trigonal GeTiS₂Te₂ (No. 164) by rev-vdW-DF2 → E_f -0.5 eV atom⁻¹
monoclinic InGaAl₂BAs₅ (No. 8) by r2SCAN → E_f -0.3 eV atom⁻¹
monoclinic BaGe₃Te₄ (No. 6) by r2SCAN-L → E_f -0.5 eV atom⁻¹
trigonal zinc lead sulfide (Zn₂PbS₃) (No. 164) by PBEsol → E_f -0.5 eV atom⁻¹
Sr2CaAl7 (P-4m2) by PBEsol → E_f -0.2 eV atom⁻¹
cubic Ti-Co-Cu-Zn compound TiCoCuZn (No. 216) by PBEsol → E_f -0.2 eV atom⁻¹
cubic Fe-Zn compound Fe₃Zn (No. 225) by vdW-DF-cx → E_f 0.0 eV atom⁻¹
CoCu2 (P-3m1) by PET-OMat-S (machine-learned potential) → E_f 0.1 eV atom⁻¹
trigonal Fe-Co-Ni compound Fe₃Co₂Ni₅ (No. 156) by mBEEF (remark: doubtful: it includes the strain energy of another functional's geometry) → E_f 0.0 eV atom⁻¹
monoclinic thallium zinc iodide (TlZn₂I₅) (No. 5) by AM05 → E_f -0.6 eV atom⁻¹
rhombohedral barium hafnium sulfide (BaHfS₃) (No. 148) by vdW-DF2 (remark: doubtful: it includes the strain energy of another functional's geometry) → E_f -2.1 eV atom⁻¹
Zr3Ti5Si8 (Pm) by WC → E_f -0.9 eV atom⁻¹
rhombohedral In₃Al₂P₂Sb₃ (No. 160) by PET-OMat-S (machine-learned potential) → E_f -0.2 eV atom⁻¹
orthorhombic Cu₂GeSSe₂ (No. 36) by AM05 (remark: doubtful: it includes the strain energy of another functional's geometry) → E_f -0.2 eV atom⁻¹
IrNi3Ge2 (P3m1) by PBEsol → E_f -0.2 eV atom⁻¹
orthorhombic copper zinc tin selenide (Cu₂ZnSnSe₄) (No. 31) by rSCAN (remark: doubtful: it includes the strain energy of another functional's geometry) → E_f -0.5 eV atom⁻¹; vs lab value: Cu2ZnSnSe4 (I-4): formation enthalpy = -391.91 kJ/mol (298 K, calorimetry from elements)
Ti5Mo (Amm2) by r2SCAN → E_f 0.0 eV atom⁻¹
tetragonal lead niobium oxide (Pb₂NbO₄) (No. 139) by SCAN+rVV10 → E_f -1.9 eV atom⁻¹
cubic Cu-Mg compound Cu₃Mg (No. 221) by RPA@r2SCAN (remark: doubtful: it includes the strain energy of another functional's geometry) → E_f 0.0 eV atom⁻¹
tetragonal La-Pb-Al compound La₁₂Pb₃Al (No. 123) by HSE06 → E_f -0.4 eV atom⁻¹
monoclinic tin platinum oxide (SnPtO₄) (No. 10) by WC → E_f -1.1 eV atom⁻¹
cubic Pu-In compound PuIn₃ (No. 221) by r2SCAN → E_f -0.4 eV atom⁻¹
trigonal indium gallium nitride (In₂GaN₃) (No. 156) by PET-OMat-S (machine-learned potential) → E_f -0.1 eV atom⁻¹
hexagonal ordered Si₀.₅Sn₀.₅ (No. 186) by PBEsol → E_f 0.1 eV atom⁻¹
hexagonal Co-Ni-Pt compound CoNiPt₂ (No. 187) by SevenNet-l3i5 (machine-learned potential) → E_f 0.0 eV atom⁻¹
orthorhombic AtIBr₂ (No. 36) by r2SCAN+D3(BJ) → E_f -0.4 eV atom⁻¹
monoclinic Ru-Ga compound Ru₇Ga₃ (No. 12) by r2SCAN (remark: doubtful: it includes the strain energy of another functional's geometry) → E_f 0.0 eV atom⁻¹
tetragonal KLiSeO₄ (No. 119) by r2SCAN (remark: doubtful: a missing or small moment may come from starting with too little spin, or none) → E_f -0.8 eV atom⁻¹
tetragonal Ca-In-Sn compound Ca₅In₄Sn (No. 123) by LDA (remark: doubtful: it includes the strain energy of another functional's geometry) → E_f -0.6 eV atom⁻¹
hexagonal Hf-Pd-In compound Hf₃Pd₂In₃ (No. 189) by TM (remark: doubtful: it includes the strain energy of another functional's geometry) → E_f -0.5 eV atom⁻¹
orthorhombic Nb-Ru-Mo compound Nb₃Ru₂Mo₃ (No. 71) by HSE06 → E_f -0.1 eV atom⁻¹
orthorhombic niobium molybdenum nitride (Nb₃MoN₃) (No. 71) by LDA → E_f -1.2 eV atom⁻¹